Calculated properties

Q: What does scalar-relativistic Hartree-Fock give for the Na–Sc pair (neutral atoms, isolated) (lowest electronic state found, relative to the separate atoms) (remark: not checked against measurements)?
A: The E_int at R = 2.6 Å is 0.922 eV and the E_int at R = 2.8 Å is 0.520 eV.

Q: What does scalar-relativistic r2SCAN give for an isolated pair of neutral He and Br atoms (lowest electronic state found, relative to the separate atoms) (remark: not checked against measurements)?
A: The E_int at R = 0.7 Å is 62.25 eV, the E_int at R = 0.8 Å is 38.61 eV, the E_int at R = 0.9 Å is 25.16 eV, the E_int at R = 1 Å is 17.19 eV, the E_int at R = 1.1 Å is 11.94 eV and the E_int at R = 1.2 Å is 8.389 eV.

Q: What does scalar-relativistic MP2 give for the Be–Ir pair (neutral atoms, isolated) (lowest electronic state found, relative to the separate atoms) (remark: not checked against measurements; lacks spin-orbit coupling, which matters here)?
A: The E_int at R = 0.7 Å is 158.5 eV, the E_int at R = 0.8 Å is 93.76 eV, the E_int at R = 0.9 Å is 55.80 eV, the E_int at R = 1 Å is 33.27 eV, the E_int at R = 1.1 Å is 19.83 eV and the E_int at R = 1.2 Å is 11.79 eV.

Q: What does scalar-relativistic LDA give for the He–Ta pair (neutral atoms, isolated) (lowest electronic state found, relative to the separate atoms) (remark: not checked against measurements; lacks spin-orbit coupling, which matters here)?
A: The E_int at R = 0.6 Å is 139.0 eV, the E_int at R = 0.7 Å is 82.30 eV, the E_int at R = 0.8 Å is 50.62 eV, the E_int at R = 0.9 Å is 31.72 eV, the E_int at R = 1 Å is 19.94 eV and the E_int at R = 1.1 Å is 12.37 eV.